Calculated properties

With transition-state theory on r2SCAN+rVV10 (no better than guessing on published processes), we obtain for the initial uptake of tricarbonyl(trimethylenemethane)ruthenium after the inhibitor trimethoxy(propyl)silane (100 Pa; a layer with a one-molecule gap in each cell wherever it stays) on bare platinum(111) versus amorphous SiO2, OH coverage 4.1 nm⁻² (under 10 Pa of precursor) (remark: this method missed its lab check on sticking probabilities; first steps on ideal surfaces, not a film's selectivity; one patch of a glass that a learned potential made; the limits are for a further step that takes 1 s or no time; the reference surface relaxed to a lower form; the slab has a lower form; this approach missed its lab check on selectivity; uptake on Pt(111) is rough) a lower estimate of log10 of the relative uptake rate, Pt(111) vs. SiO2, at T = 250 °C of 7.3, a lower estimate of log10 of the relative uptake rate, Pt(111) vs. SiO2, at T = 350 °C of 7.0, an upper bound for the uptake rate on Pt(111) relative to that on SiO2, as log10, at 250 °C of 8.8 and an upper bound for the uptake rate on Pt(111) relative to that on SiO2, as log10, at 350 °C of 10.3.